{"compound": "LaScPd6", "space_group": "P4/mmm", "method": "r2SCAN meta-GGA", "interband contribution to ε2 at 0.5 eV": 30, "interband contribution to ε2 at 0.75 eV": 7.0, "interband contribution to ε2 at 1 eV": 3.1, "interband contribution to ε2 at 1.25 eV": 3.2, "interband contribution to ε2 at 1.5 eV": 12, "interband contribution to ε2 at 2 eV": 21}
{"compound": "barium gallate", "space_group": "Ama2", "method": "r2SCAN meta-GGA", "electron effective mass along c [m_0]": 0.36, "b-axis electron effective mass [m_0]": 0.41, "electron effective mass along the a axis [m_0]": 0.43}
{"compound": "zirconium nickel germanide Zr₄NiGe", "space_group": "I422", "method": "r2SCAN meta-GGA", "shear modulus of elasticity [GPa]": 34.2, "tensile modulus [GPa]": 93.8, "Poisson ratio": 0.37, "mass density [g/cm3]": 7.13, "bulk modulus (K) [GPa]": 120, "universal elastic anisotropy index": 1.2}
{"compound": "tantalum tin boride Ta₂SnB", "space_group": "P6₃/mmc", "method": "r2SCAN meta-GGA", "reflectance at 450 nm [%]": 43, "reflectance at 550 nm [%]": 41, "reflectance at 633 nm [%]": 43, "reflectance at 650 nm [%]": 45}